Calculated properties

* hexagonal La2O3, silicon on the oxygen site (6-fold site), 1 in 18: DD-RSH-CAM net spin moment of the cell 2 μB, largest spin moment on one atom 0.512 μB
* CoAlCl6, neutral vacancy on the aluminum sublattice in a sheet, 32-atom cell: r²SCAN (remark: doubtful: the run may have ended in a false, metastable or unconverged electronic or spin state) net spin moment of the cell 7 μB, largest spin moment on one atom 2.897 μB
* beta-HgS, gold on the mercury site, 1 in 27: HSE (remark: doubtful: the run may have ended in a false, metastable or unconverged electronic or spin state) net spin moment of the cell 3 μB, largest spin moment on one atom 0.287 μB
* Lu2Ti2O7 [C2/m], Ca substituting for Lu, 1 in 6: AM05 (remark: doubtful: the moment doesn't fit the electron count, so bands are partly filled on this k-mesh) net spin moment of the cell 0.577 μB, largest spin moment on one atom 0.060 μB
* RbKSb2S4 [C2], germanium on the antimony site (site 2 of 2), 1 in 8: GGA-PBEsol net spin moment of the cell 1 μB, largest spin moment on one atom 0.183 μB
* 3R-LaCuO2, germanium on the copper site, 1 in 8: GAM net spin moment of the cell 0.999 μB, largest spin moment on one atom 0.159 μB
* Ga2Al4AsSb5 [P3m1], magnesium on the aluminum site (site 2 of 4), 1 in 16: GGA-PBEsol (remark: doubtful) net spin moment of the cell 0.450 μB, largest spin moment on one atom 0.038 μB
* CaNi4O8 [R-3m], palladium on the nickel site (site 1 of 2), 1 in 8: HSE net spin moment of the cell 4 μB, largest spin moment on one atom 1.732 μB